At the hybrid DFT (HSE06) level, Ba<sub>2</sub>SeTe [R-3m] shows an enthalpy of formation of -2.16 eV atom⁻¹.
At the MACE-MPA-0 (machine-learned potential) level, MgHfCuZn [F-43m] shows an enthalpy of formation of -0.15 eV atom⁻¹.
At the rev-vdW-DF2 level, Pd4Te3SeI8 [Cm] shows an enthalpy of formation of -0.45 eV atom⁻¹.
According to PET-OMat-S (machine-learned potential), K2TlVSe4 [I-42m] has an enthalpy of formation of -0.89 eV atom⁻¹.
According to DFT (PBEsol), In<sub>3</sub>P<sub>2</sub>As [Pmm2] has an enthalpy of formation of -0.19 eV atom⁻¹.
According to DFT-LDA, Ta<sub>3</sub>Nb<sub>2</sub>Se<sub>4</sub> [Cm] (remark: doubtful: it includes the strain energy of another functional's geometry) has an enthalpy of formation of -0.62 eV atom⁻¹.
According to DFT (r2SCAN), a sheet of Pt3S2TeSe3 has an enthalpy of formation of -0.42 eV atom⁻¹.
According to DFT (PBEsol), Sc<sub>3</sub>PdAl<sub>3</sub>Si<sub>2</sub> [P-62m] has an enthalpy of formation of -0.84 eV atom⁻¹.
According to BEEF-vdW, CaZnTeO<sub>5</sub> [C2/c] (remark: doubtful: it includes the strain energy of another functional's geometry) has an enthalpy of formation of -1.75 eV atom⁻¹.
According to vdW-DF-cx, CdPbI4 [#12] (remark: doubtful: it includes the strain energy of another functional's geometry) has an enthalpy of formation of -0.97 eV atom⁻¹.
According to vdW-DF-cx, Zr<sub>5</sub>Pt [Cmmm] (remark: doubtful: it includes the strain energy of another functional's geometry) has an enthalpy of formation of -0.34 eV atom⁻¹.
At the DFT (PBEsol) level, TiMo<sub>3</sub>W<sub>2</sub>PtAl [Pm] shows an enthalpy of formation of -0.20 eV atom⁻¹.